Calculated properties

Q: What does a test of r²SCAN+U's magnetic order (no splitting calculated) give for NiMnTeO6 (No. 113)?
A: The mean AM spin splitting at the HSE06 level is 0.000 eV.

Q: What does DFT (r2SCAN) give for Zr2Nb3Re (No. 166)?
A: The enthalpy of formation is -0.16 eV per atom.

Q: What does hybrid DFT (HSE06) give for scheelite-type HfSiO4 (No. 88)?
A: The calculated bandgap energy is 6.75 eV.
Experimentally, HfSiO4 (amorphous) has a band gap of 6.0 eV.

Q: What does HSE06+D3 give for KAuS (Cmcm)?
A: The calculated bandgap energy is 2.97 eV.

Task: estimate the DFT (r2SCAN) result for TaGa3 (I4/mmm).
Answer: net magnetic moment μ 0.00 μ_B/atom

Q: What does DFT (r2SCAN) give for YMnGe (No. 129)?
A: The maximum atomic magnetic moment μ_max is 3.78 μ_B, the magnetisation μ0M is 0.00 T, the unsigned degree of spin polarisation at EF is 0.0 % and the E(lowest non-FM order) − E(FM) is -114.7 meV per magnetic atom.

Task: estimate the r²SCAN+rVV10 result for SrHgSiS4 (No. 40).
Answer: volumetric mass density 4.43 g/cc, formation energy with respect to competing phases -17 meV/atom and E_coh 4.00 eV per atom

Task: estimate the r²SCAN+rVV10 result for Na2Ba2OTe2 (I4/mmm).
Answer: cell volume per atom 29.7 A^3/atom

Q: What does DFT (r2SCAN) give for Li2GeTeO6 (R3)?
A: The G-modulus is 121 GPa and the E-modulus is 292 GPa.

Q: What does DFT (r2SCAN) give for CoGaV3Se8 (No. 160)?
A: The cell volume per atom is 20.6 A^3/atom.

Task: estimate the an optimally tuned hybrid (PBE-based) result for MgAl2S4 (No. 166).
Answer: calculated difference between the minimum direct gap and the fundamental gap with the optimally tuned hybrid functional 0.23 eV, optimally tuned short-range exact-exchange fraction 35.6 % and second central moment of the Wannier function used in the tuning procedure 1.93 Å²

Q: What does r²SCAN+U give for Ba2CeZrO6 (No. 12)?
A: The volumetric mass density is 6.25 g/cc and the formation energy with respect to competing phases is 13 meV/atom.

Task: estimate the DFT (r2SCAN) result for Na3Sc2F9 (R32).
Answer: cell volume per atom 18.1 A^3/atom

Task: estimate the DFT (r2SCAN) result for SnRu2O2Cl4 (No. 12).
Answer: maximum atomic magnetic moment μ_max 0.58 μ_B, magnetisation μ0M 0.14 T and E(lowest non-FM order) − E(FM) 0.0 meV per magnetic atom

Task: estimate the r²SCAN+rVV10 result for RbBe2F5 (No. 146).
Answer: net magnetic moment μ 0.00 μ_B/atom

Task: estimate the DFT (r2SCAN) result for NiCN2 (No. 194).
Answer: enthalpy of formation 0.04 eV per atom

Task: estimate the hybrid DFT (HSE06) result for ErZnF5 (No. 71) (remark: 4f levels left out).
Answer: calculated bandgap energy 6.64 eV

Q: What does DFT (PBE) give for BaLaAuSn (F-43m)?
A: The volumetric mass density is 7.61 g/cc, the formation energy with respect to competing phases is 98 meV/atom, the E_coh is 3.76 eV per atom and the N(EF) is 0.07 per eV per atom.

Q: What does DFT (r2SCAN) give for GdAgIn (P-62m)?
A: The G-modulus is 26 GPa and the E-modulus is 71 GPa.

Q: What does r²SCAN+U give for TlFeCr2O8 (No. 12)?
A: The net magnetic moment μ is 0.00 μ_B/atom.

Q: What does r²SCAN+rVV10 give for CsLi4I3Cl2 (No. 115)?
A: The enthalpy of formation is -1.73 eV per atom.

Task: estimate the rev-vdW-DF2 result for CaBi2Te4 (R-3m).
Answer: cell volume per atom 34.4 A^3/atom

Q: What does optB86b-vdW give for ordered Te4I0.5Br0.5 (No. 1)?
A: The enthalpy of formation is 0.03 eV per atom.

Q: What does DFT (r2SCAN) give for GaRuO4 (No. 14)?
A: The net magnetic moment μ is 0.00 μ_B/atom.